{"formula": "triclinic C14H14ClNO4", "sg": "P-1", "xc": "HSE06 hybrid DFT", "calculated band gap [eV]": 2.7}